{"compound": "Sc substituting for Al at the metastable form of the coincidence interface of Al3Sc(111) with N-terminated wurtzite AlN(000-1)", "system": "one antisite atom per 1.16 nm², matched at 4:13 surface cells, rotated by 13.9°, AlN strained by 3.2% and 3.2%", "method": "DFT (PBEsol)", "remark": "the same calculation in r2SCAN missed its lab check; an idealized interface, with no sites tried inside the AlN; the clean interface may be only metastable; the fracture surfaces are metastable; a lower, rearranged form isn't counted; the conductor would break within itself first", "work-of-separation change per antisite atom, Rice–Wang, Al₃Sc fracture surface (embrittling if negative) [eV]": 0.29}
{"compound": "W substituting for Si at the coincidence interface of tetragonal WSi₂(110) with N-terminated TiN(111)", "system": "one antisite atom per 0.71 nm², matched at 4:9 surface cells, rotated by 0.2°, TiN strained by 1.2% and 0.4%", "method": "RPBE", "remark": "the same calculation in r2SCAN missed its lab check; an idealized interface, with no sites tried inside the TiN", "work-of-separation change per antisite atom, Rice–Wang, WSi₂ fracture surface (embrittling if negative) [eV]": -0.86}
{"compound": "Al substituting for Ni at the Σ3 (112)[1-10] symmetric tilt grain boundary in CsCl-type NiAl", "system": "one antisite atom per 0.80 nm²", "method": "RPBE", "remark": "not checked against measurements", "Rice-Wang change in cleavage energy per antisite atom, negative when the antisite atom embrittles, with the atom at its minimum-energy site on either fracture surface [eV]": -0.95}
{"compound": "W_Si substitutional defect at the (112) symmetric [11̄0]-tilt grain boundary in C11b WSi₂", "system": "one antisite atom per 0.82 nm²", "method": "r2SCAN meta-GGA", "remark": "not checked against measurements", "embrittling potency per antisite atom in the Rice-Wang model, in the sign convention negative = embrittler and positive = cohesion enhancer, antisite atom not moved from its as-cleaved site [eV]": 0.19, "change in the work of separation per area (antisite atom left where the cleavage finds it) [J/m²]": 0.04, "free-surface segregation energy from a substitutional site in bulk WSi2 (negative if bound) (antisite atom left where the cleavage finds it) [eV]": -2.58}